1. Zn₄CdMgS₄Se₂ [C222]: DFT (PBE) electron effective mass 0.15 m_e
2. PtTa₃S₈, two-dimensional (2D) nanosheet: DFT (PBEsol) calculated electronic band gap 0.00 eV